Calculated properties

GaAl<sub>2</sub>N<sub>3</sub> in P3m1, Hg-for-Ga substitution, 1 in 4 by PBEsol -> net spin moment of the cell 0.999 μB, largest spin moment on one atom 0.205 μB
Bi<sub>2</sub>MnFeO<sub>6</sub> in R3 by MS2 (remark: doubtful: the run may have ended in a false, metastable or unconverged electronic or spin state) -> net magnetic moment 0.3 μB per atom